Relaxed structures from a DFT study of SiHBr2 adsorbed on Si-terminated hexagonal MoSi2(10-11)

They can include metastable forms and reference structures, such as a clean host or a free molecule. Learned potentials proposed many of the starting structures, and made any amorphous part.

A slab (Br2HMo18Si43), relaxed in rev-vdW-DF2 with the first 27 atoms held:
64
Lattice="10.3614 0 0 -1.1248 10.3002 0 0 0 22.5" pbc="T T F"
Si 4.466 0.665 6
Si 9.451 2.389 6.018
Si 7.545 4.098 6
Si 2.169 5.822 6.018
Si 0.262 7.532 6
Si 5.248 9.255 6.018
Si 1.502 1.751 6.596
Si 4.58 5.184 6.596
Si 7.659 8.617 6.596
Si 7.383 1.099 7.139
Mo 5.476 2.832 7.148
Si 0.1 4.532 7.139
Mo 8.555 6.265 7.148
Si 3.179 7.965 7.139
Mo 1.273 9.699 7.148
Mo 9.818 0.487 7.717
Mo 2.536 3.92 7.717
Mo 5.614 7.354 7.717
Si 3.408 1.566 8.296
Mo 8.417 3.292 8.287
Si 6.487 4.999 8.296
Mo 1.134 6.726 8.287
Si -0.796 8.433 8.296
Mo 4.213 10.159 8.287
Si 0.491 2.657 8.839
Si 3.57 6.09 8.839
Si 6.649 9.524 8.839
Si 1.396 0.368 9.37
Si 6.344 2.099 9.444
Si 4.469 3.8 9.379
Si 9.447 5.531 9.411
Si 7.55 7.236 9.367
Si 2.177 8.971 9.415
Si 8.741 1.475 10.054
Si 1.496 4.9 10.061
Si 4.583 8.341 10.061
Mo 2.368 2.542 10.525
Mo 5.43 5.982 10.466
Si 0.071 7.678 10.536
Mo 8.474 9.428 10.523
Si 4.272 0.861 10.644
Si 7.347 4.279 10.551
Mo 9.784 3.632 11.131
Mo 2.503 7.047 11.16
Mo 6.718 0.181 11.298
Mo 5.31 3.102 11.643
Mo 8.352 6.465 11.594
Mo 1.03 9.868 11.611
Si 0.195 1.282 11.791
Si 3.373 4.706 11.819
Si 6.448 8.078 11.808
Si 7.732 2.526 12.205
Si 0.379 5.856 12.227
Si 3.427 9.192 12.173
Si 1.392 3.568 12.823
Si 6.327 5.235 12.815
Si 4.555 6.875 12.833
Si -0.874 8.445 12.797
Si 2.448 1.517 13.016
Si 7.853 10.216 12.953
Si 6.76 0.411 13.791
Br 4.449 2.307 14.134
H 7.169 1.608 14.605
Br 4.872 9.288 15.409
